First-principles data

r²SCAN with HSE06 band edges run on CuLaOSe (space group P4/nmm), missing O atom (VO), optimal growth conditions for forming the defect (remark: further charges may be stable) finished: defect formation energy with E_F halfway between the VBM and CBM = 2.70 eV
r²SCAN with HSE06 band edges run on CaSc2S4 (space group Pnma), La on Ca's site finished: (0/+) thermodynamic transition level above the valence band edge = 2.24 eV, (0/+) thermodynamic transition level below the conduction band edge = 0.02 eV
r²SCAN+rVV10 run on SnMg2Br6 (space group P-31m) finished: cell volume per atom = 29.3 Å³ per atom
r²SCAN run on GaSr3N3 (space group P6_3/m), (10-11) face, terminated by Sr over N finished: specific surface energy = 0.88 J/m²
r²SCAN with HSE06 band edges run on Al5C3N (space group P6_3/mmc), C on the Al site (CAl), Wyckoff position 4f (1/3, 2/3, 0.05), most favorable growth conditions for the defect (remark: further charges may be stable) finished: defect formation energy with E_F halfway between the VBM and CBM = 2.81 eV
r²SCAN run on PbFCl-type BaClF, (100) face, terminated by half a plane of BaClF over BaClF finished: offset of occupied surface levels above the VB edge = 0.24 eV, E_CBM − E_SS (lowest unoccupied surface state) = 0.35 eV, isotropic surface stress f (tensile positive) = 0.2 N/m
r²SCAN+rVV10 run on PdBrCl (space group P21/c) finished: area-normalized exfoliation energy = 21.7 meV/Å², exfoliation energy E_exf = 91 meV/atom, monolayer ionization energy = 6.79 eV, monolayer electron affinity = 5.29 eV, layer thickness d (between outermost atomic centres) = 5.39 Å
HSE06 run on orthorhombic BaF2 (space group Pnma), (001) surface, ending in F over Ba, from the bulk band edges finished: electron affinity = -1.14 eV
r²SCAN with HSE06 band edges run on Sr5Ge2N6 (space group C2/c), missing Sr atom (VSr), 8f site, fractional coordinates 0.16, 0.41, 0.72 (remark: further charges may be stable) finished: number of unpaired electrons (q = -1) = 1, number of unpaired electrons (q = -2) = 0.00
PBE0 run on hexagonal La2O3, Ge at the La position (GeLa) finished: (−/+) thermodynamic transition level above the valence band edge = 3.78 eV, (3−/−) thermodynamic transition level above the valence band edge = 4.89 eV
r²SCAN run on InNi2Tb2 (space group Cmmm), (010) face, terminated by half a plane of In over Tb finished: isotropic surface stress f (tensile positive) = 0.3 N/m
r²SCAN with HSE06 band edges run on Ho3LiGe2O8F2 (space group C2/c), S at the F position (SF), optimal growth conditions for forming the defect (remark: further charges may be stable) finished: defect formation energy with E_F halfway between the VBM and CBM = 2.12 eV